DFT results

With DFT (r2SCAN), we obtain for CoAl2SO8 (Cmmm) an enthalpy of formation of -1.9 eV atom⁻¹.
Calculations on Au2InSn (Pmmn) (started as Pmmn) with DFT-PBEsol yield an enthalpy of formation of -0.2 eV atom⁻¹.
With MACE-MPA-0 (machine-learned potential), we obtain for CuAgNiSn2 (P3m1) an enthalpy of formation of 0.0 eV atom⁻¹.
With DFT (r2SCAN), we obtain for Cu2CdSiSe3Te (Cm) an enthalpy of formation of -0.4 eV atom⁻¹.
Calculations on NaEuAg2Cu2Ge4 (C222) with hybrid DFT (HSE06) (remark: doubtful: it includes the strain energy of another functional's geometry) yield an enthalpy of formation of -0.1 eV atom⁻¹.
With PET-OMat-S (machine-learned potential), we obtain for LuIrSi3 (I4mm) an enthalpy of formation of -0.7 eV atom⁻¹.
Calculations on Ni5Ge (Cmmm) with optPBE-vdW (remark: doubtful: it includes the strain energy of another functional's geometry) yield an enthalpy of formation of -0.1 eV atom⁻¹.
With r2SCAN+rVV10, we obtain for Bi2Al2Te3S3 (Pm) an enthalpy of formation of -0.5 eV atom⁻¹.
Calculations on Ag5Cu2Au (Amm2) with MACE-MPA-0 (machine-learned potential) yield an enthalpy of formation of 0.0 eV atom⁻¹.
Calculations on CsSiN (P4/nmm) with hybrid DFT (HSE06) yield an enthalpy of formation of 0.2 eV atom⁻¹.
With BLYP, we obtain for Pb3HgSe4 (P4/mmm) an enthalpy of formation of -0.5 eV atom⁻¹.
Calculations on MgZn6S7 (R3m) with hybrid DFT (HSE06) yield an enthalpy of formation of -1.0 eV atom⁻¹.
Calculations on SrCa4MgS6 (C2/m) with hybrid DFT (HSE06) yield an enthalpy of formation of -2.1 eV atom⁻¹.
With BEEF-vdW, we obtain for Ti3TaSe8 (P-3m1) (remark: doubtful: it includes the strain energy of another functional's geometry) an enthalpy of formation of -1.0 eV atom⁻¹.
Calculations on MoVS4 (R3m) with r2SCAN+D3(BJ) (remark: doubtful: it includes the strain energy of another functional's geometry) yield an enthalpy of formation of -1.1 eV atom⁻¹.
Calculations on SrCa4MgSe6 (C2/m) with MS-PBEl (remark: doubtful: it includes the strain energy of another functional's geometry) yield an enthalpy of formation of -1.9 eV atom⁻¹.